Simulation summary

[DLPNO-CCSD(T)/CBS//B3LYP-D4 plus ωB97M-V/SMD solvation] solution-phase reaction Si(CH3)4 + H2O → CH4 + Si(OH)(CH3)3 (solvent: water), undissociated molecules at 1 mol/L in pure water, no explicit solvent (remark: checked against only a few measurements): ΔG of reaction (25 °C) = -98.8 kJ mol⁻¹